Calculated properties

When Y$_{8}$O$_{3}$N (space group C222, No. 21) is calculated with optPBE-vdW, the calculated E$_{gap}$ is 0.0 eV.

We ran r2SCAN+SOC on Ag substituting for Cu (site 2 of 2) in Cu2I3 (space group Cc) (1 in 12) (remark: doubtful: it includes the strain energy of another functional's geometry) and found that its ΔE$_{sub}$ is 0.0 eV.

When neutral sulfur on the selenium site in NaSeAsS (space group Cc, No. 9) (relative to the pure elements, supercell of 32 atoms) is calculated with PBEsol, the energy of formation is -0.1 eV.

When a bismuth-for-tellurium substitution (next to 6 Li and 3 Na) in NaLiTe (space group P$\bar{6}$2m, No. 189) (sublattice concentration 1/9) is calculated with LDA (remark: doubtful), the net magnetic moment of the simulation cell (spin only) is 0.375 μB and the largest single-site spin moment (m$_{max}$) is 0.072 μB.

We ran PBEsol on a copper-for-platinum substitution in LiBa$_{2}$PtO$_{6}$ (space group Fm$\bar{3}$m, No. 225) (sublattice concentration 1/4) and found that its ΔE$_{sub}$ is 3.2 eV.

We ran LDA on the ScAsS (100) surface (space group P4/nmm, No. 129) (5.5-Å-thick slab) and found that its work function is 5.1 eV.

When an yttrium-for-hafnium substitution in Hf$_{3}$VC$_{4}$ (space group Pm$\bar{3}$m, No. 221) (sublattice concentration 1/12) is calculated with BEEF-vdW, the near-Fermi-level density of states (DOS, window half-width ≈ 0.4 eV) is 0.349 states/eV per atom.

We ran r2SCAN+rVV10 on an aluminum-for-cobalt substitution (5-fold site) in YCo$_{2}$Ge$_{2}$ (space group Cmme, No. 67) (sublattice concentration 1/12) and found that its ΔE$_{sub}$ is 0.4 eV.

When a neutral oxygen interstitial defect in Ti$_{2}$CSb (space group R$\bar{3}$m, No. 166) (28-atom simulation cell) is calculated with HSE06, the near-Fermi-level density of states (DOS, window half-width ≈ 0.4 eV) is 0.539 states/eV per atom.

We ran HSE06 on a neutral neptunium vacancy in NpN (neptunium nitride) (space group Fm$\bar{3}$m, No. 225) (32-atom simulation cell) (remark: doubtful) and found that its net magnetic moment of the simulation cell (spin only) is 50.61 μB.

When a thin film exposing the (100) face of GaSb (gallium antimonide) (roughly 14 angstroms thick) is calculated with rSCAN, the near-Fermi-level density of states (DOS, window half-width ≈ 0.2 eV) is 0.400 states/eV per atom.

We ran HSE06 on a neutral O interstitial in Pt3Ni5GeSi3 (space group Pm) (24-atom cell) and found that its near-Fermi-level density of states (DOS, window half-width ≈ 0.4 eV) is 0.182 states/eV per atom.